DFT results

| Crystal | Space group | System | Functional | Remark | Result |
|---|---|---|---|---|---|
| amorphous In-Ga-Zn oxide (In:Ga:Zn = 1:3:2) | - | O atom (neighbours Ga at 1.88 Å (which has 5 O), Zn at 1.99 Å (4 O), Ga at 2.09 Å (4 O), In at 2.24 Å (6 O); 3.84 Å from the defect) at interstitial H (charge -1; as H on metal; nearest metals Ga at 1.8 Å, In at 1.9 Å, Ga at 3.1 Å, Ga at 3.3 Å and Ga at 3.3 Å) | r²SCAN | such values missed their lab check; a learned potential made the glass; usually not the lowest form at this charge; includes a lasting rearrangement of the glass | oxygen-17 quadrupolar coupling C_Q 2.87 MHz; asymmetry parameter of the nuclear quadrupole interaction 0.59 |
| N2 on the (111) surface of rhodium precovered with 6.0 chlorine atoms per nm² | - | periodic surface cell of 1.01 square nanometres | rev-vdW-DF2 | - | net atoms-in-molecules (AIM) charge of the adsorbate -0.15 e; work function shift upon adsorption 0.12 eV; largest harmonic frequency of the adsorbed species 2168 cm-1 |
| a Ga dangling bond (backed by three N) with added SH near the interface of Al2O3 on Al0.25Ga0.75N(0001) | - | 0.8 Å into the Al0.25Ga0.75N from interface 1, the Ga face, (0001), of Al0.25Ga0.75N against Al2O3 | r²SCAN | one site in one model; the site was built around H, so may be tight; a lower structure may be missing; its depth differs with its charge; not checked against measurements | EB vs. free SH radical, positive if bound, constant charge 0 1.81 eV; ΔEb (positive if bound) vs. free •SH, EF = (E_VBM + E_CBM)/2 of Al0.25Ga0.75N 0.95 eV; binding energy (bound if positive) w.r.t. the free SH radical, n-type limit with EF at the CBM of Al0.25Ga0.75N 1.73 eV |
| amorphous oxide of In and Zn in the atomic ratio 2:1 | - | In atom (bonded to 5 O; 2.97 Å from the defect) at two interstitial H from a split H2 (charge 0; as one H on metal and a hydroxyl; the metals nearest to either H are Zn at 1.6 Å, Zn at 1.7 Å, In at 2.6 Å, Zn at 2.6 Å and In at 2.6 Å) | r²SCAN | such values missed their lab check, which had only other elements; a learned potential made the glass | C_Q (e²qQ/h) of ¹¹⁵In -220 MHz; asymmetry parameter of the nuclear quadrupole interaction 0.48 |
| alpha-aluminum(III) oxide | R-3c, No. 167 | Al-site C neighboring a missing O atom, total magnetic moment 1 μB for q = 0 and 2 μB for q = -1 | HSE06 | it has rearranged away from the named sites; one charge is never the lowest (negative U); the same atoms are lower as another defect; other motions may carry the capture; the carrier changes its orbital on the way; one vibration describes it poorly; such barriers missed their lab check, and real ones can be far lower | Marcus barrier for valence-band hole capture by the -1 charge state 0.21 eV |
| CH3CH2C* → CH3CHC* + H* on the Al-terminated Ni2Al3(10-11) surface | - | - | r2SCAN+rVV10//rev-vdW-DF2 | not checked against measurements | reaction energy for separately adsorbed reactants and products 0.35 eV |
| Zr at the coincidence interface of Ir(111) with Ti-terminated TiN(111) | - | one solute atom per 1.02 nm², matched at 16:13 surface cells, rotated by 13.9°, TiN strained by 0.8% and 0.8% | PBEsol | the same calculation in r2SCAN missed its lab check; an idealized interface, with no sites tried inside the TiN; the conductor would break within itself first | change in ideal work of separation per segregant atom, Rice-Wang thermodynamic model, segregant on the Ir fracture surface (negative if embrittling) -0.68 eV |
| amorphous SrTiO3 | - | reaction Ti-O + HCl → Ti-Cl + H-O of one molecule with one Ti-O bond, at one 2.12 Å bond picked as typical, with the attacked Ti bonded to 5 O, and the leaving O to 2 Ti and 2 Sr at angles of 97°, 100° and 134° to the bond | r2SCAN+rVV10 | a learned potential made the glass | calculated Eg (Γ point, unreacted cell without the molecule) 3.48 eV |
| bare Mo(110) | - | band of the in-plane vibration of H bonded to three Mo (the lower in wavenumber of 2 such; one mode per cell) at the reacting site before the step C5H5* + H* → CpH (earlier: CpH dissociates at a bond to H), 1.1 nm² cell | PBEsol | not checked against measurements | IR intensity per cell with the field normal to the surface 0.2 km/mol |
| layer of adsorbed acetylacetonate ligands on the Al/Ru-terminated RuAl(110) surface | - | 1.01 nm² cell, acac: acetylacetonate | RPBE//rev-vdW-DF2 | not checked against measurements | average formation energy per adsorbate at a coverage of 1.0 nm⁻², relative to gas-phase CH4, H2O and H2 5.93 eV; average formation energy per adsorbate at a coverage of 2.0 nm⁻², relative to gas-phase CH4, H2O and H2 6.09 eV; average formation energy per adsorbate at a coverage of 3.0 nm⁻², relative to gas-phase CH4, H2O and H2 6.47 eV; average formation energy per adsorbate at a coverage of 3.9 nm⁻², relative to gas-phase CH4, H2O and H2 7.10 eV |
| Ag interstitial in hydrogenated amorphous silicon nitride (a-SiN:H, 20 at.% H) | - | q = 0 e, averaged over the simulation cells | r²SCAN | the glass is a bond-switching model | QTAIM charge of Ag at the start of migration 0.21 e; N↑ − N↓ in the initial state of migration 1 μB; Ag nearest-neighbor distance before migration 2.34 Å; lattice strain energy of the amorphous network before the migration jump 0.98 eV |
| monoclinic HfO2 | P21/c | Sn on Hf's site next to Sn on Hf's site, charge +1, spin 1/2, about C1 symmetry, nucleus: O with 3 Hf at 2.04 to 2.19 Å, 2.65 Å from the atom with the most spin | HSE06 | - | smallest-magnitude principal value of the ¹⁷O hyperfine tensor 0.14 MHz; ¹⁷O A-tensor eigenvalue of intermediate magnitude -0.40 MHz; largest-magnitude principal value of the ¹⁷O hyperfine tensor -43.6 MHz; core-polarisation term of the isotropic ¹⁷O HFCC 12.3 MHz |
| intermediate of the gas-phase ligand exchange Sc(Me-amd)Cp2 + AlH3 → ScHCp2 + AlH2(Me-amd) | - | singlet, with both the old and the new bonds; Me-amd: N,N'-dimethylacetamidinate | ωB97X-D3(BJ) | - | Sc-N bond length (bond that breaks during the reaction) 2.22 Å; bond order (Mayer) of the Sc–N bond broken on going from reactants to products 0.53; Al-H bond length (bond that breaks during the reaction) 1.65 Å; bond order (Mayer) of the Al–H bond broken on going from reactants to products 0.53; Sc–H separation for the bond created by the reaction 1.92 Å; Mayer bond order of the new Sc–H bond made by the reaction 0.43 |
| reactant-side complex (gas-phase insertion, SiH(CH3)3 + SiHCl → CH3SiH(CH3)SiHClCH3) | - | spin-zero state | ωB97X-D3(BJ) | - | entropy difference ΔS vs. free reactants (298 K, 1 bar) -145.0 J/(mol K); H–Si bond length (additional bond between the reactants) 1.73 Å; Mayer bond order for the additional inter-reactant H-Si bond 0.36; Hirshfeld fragment charge (first reactant) 0.19 e |
| ligand-exchange reaction Mo(C3H5)(C5H5)(CO)2 + TiCl4 → MoCl(C5H5)(CO)2 + Ti(CH2CHCH2)Cl3 in the gas phase | - | - | PBE0-D3(BJ)//ωB97X-D3(BJ) | not checked against measurements | 298 K enthalpy of the transition structure for elementary step 1 of 2 on the singlet PES relative to infinitely separated reactants 127.3 kJ/mol |
| C | Fd-3m | Mg on C's site next to Si on C's site, charge -1, spin 1/2, about Cs symmetry, nucleus: C with 2 C at 1.44 to 1.45 Å, 1 Mg at 1.80 Å and 1 Si at 1.94 Å, with the most spin | HSE06 | - | ¹³C Fermi contact term a 115 MHz; anisotropic ¹³C HFC A_aniso (A∥ = A_iso + 2A_aniso) 53.7 MHz; N↑ − N↓ in the atom's Voronoi cell 0.444 electrons; s-orbital spin population in the atom's PAW sphere 0.025 electrons; PAW-sphere p spin population of the atom 0.293 electrons |